DFT results

Within r2SCAN+rVV10, tricarbonyl(trimethylenemethane)ruthenium adsorbed on a full inhibitor layer of ethanol (bound by EtOH → C2H5O* + ½ H2; 5.7 per nm²) on clean Ru(0001) surface (1.57 nm² supercell) (remark: it binds more strongly between the inhibitors) is found to have a shortest distance from the molecule's O to an inhibitor's H of 2.62 Å, a height of the precursor Ru atom above the topmost heavy atom of the undisturbed layer of 2.7 Å and a net QTAIM (Bader) charge of the adsorbed species of -0.02 e.
an isolated neutral F–Os atom pair (lowest electronic state found, head-on collision, vs. center-of-mass energy) was studied in scalar-relativistic r2SCAN (remark: not checked against measurements), where its minimum interatomic separation R_min in a collision at 300 eV equals 0.699 Å, its minimum interatomic separation R_min in a collision at 1000 eV equals 0.500 Å and its minimum interatomic separation R_min in a collision at 3000 eV equals 0.3414 Å.
Within PBE0-D3(BJ)//ωB97X-D3(BJ), the gas-phase dissociative electron attachment e⁻ + BMe2(CH2tBu) → BMe2 + CH2tBu⁻ (remark: not checked against measurements) is found to have a 0 K thermochemical threshold energy of 4.12 eV.
Ni(iPr-dad)2 adsorbed on Al/Ni-terminated NiAl(110) (iPr-dad: 1,4-diisopropyl-1,4-diazabutadiene) was studied in detailed balance with unit sticking on r2SCAN+rVV10//rev-vdW-DF2 (remark: the same calculation in rev-vdW-DF2 missed its lab check on binding energies), where its log10 k_des(200 °C) in s⁻¹ equals 6.2, its log10 k_des(300 °C) in s⁻¹ equals 8.3 and its log10 k_des(400 °C) in s⁻¹ equals 9.7.
Within B2GP-PLYP-D3(BJ)//ωB97X-D3(BJ), the gas-phase dissociation WOCl4(SMe2) → WOCl4 + Me2S (remark: not checked against measurements) is found to have a bond dissociation energy D_0 of 0.88 eV.
Within ωB97M-V//r2SCAN+rVV10, the reaction O-H* + MoCp2H2 → O-MoH2(C5H5)* + CpH (MoCp2H2 = bis(cyclopentadienyl)dihydridomolybdenum) at a full inhibitor layer of acetic acid (bound by AcOH + OH* → C2H3O2* + H2O; 5.4 per nm²), less one molecule per cell, on amorphous Al2O3 surface bearing 7.2 OH groups per nm² (1.11 nm² supercell) (remark: not checked against measurements; one patch of a glass that a learned potential made; the reference layer relaxed to a lower form; the slab has a lower form) is found to have an adsorbed-product state energy with respect to the isolated reactants of 2.33 eV.
Within ωB97M-V//ωB97X-D3(BJ), the OH⁻ + YO fragmentation channel of gas-phase YO(OH)⁻ (remark: not checked against measurements) is found to have an energy change on dissociation at 0 K of 3.88 eV.
Within r2SCAN, AlN with 16.7% cation-site In doping in the layered-hexagonal (h-BN-type) phase, layers held planar (on a wurtzite-phase (0001) template at +2% epitaxial strain, single quasirandom Al40In8N48 supercell) (remark: not checked against measurements) is found to have an energy referenced to the wurtzite film of 372.6 meV per formula unit.
Within DD-PBE0 on r2SCAN geometries, interstitial Mg in amorphous Al3O3N (q = +2, midgap Fermi level, mean over the most stable site in each supercell) (remark: not checked against measurements; a learned potential made the glass; the glass settled further in some cells) is found to have an E_sol vs. isolated Mg atom of -3.26 eV.
Within rev-vdW-DF2, CCCC* → CCC* + C* on Si-terminated Mo3Si(110) (remark: not checked against measurements) is found to have an energy of reaction with all species adsorbed separately of 1.02 eV.
Within LAK on r2SCAN geometries, an O atom (bonded to 2 In and 2 Zn; to 3 In and 1 Zn without the defect; 2.35 Å from the defect) at an O vacancy holding two H (charge +2; as one H on metal and a hydroxyl; the missing O was bonded to 2 In and 1 Zn; nearest metals Zn at 1.9 Å, In at 2.0 Å, In at 2.3 Å, In at 3.2 Å and In at 3.4 Å) in a-In-Zn-O (cation ratio In:Zn = 1:1) (remark: such values missed their lab check; a learned potential made the glass) is found to have a ¹⁷O quadrupole coupling C_Q (eQV_zz/h) of 2.97 MHz.
Within ωB97X-D3(BJ), gaseous SiBrCl3 is found to have a permanent electric dipole moment (μ) of 0.09 D.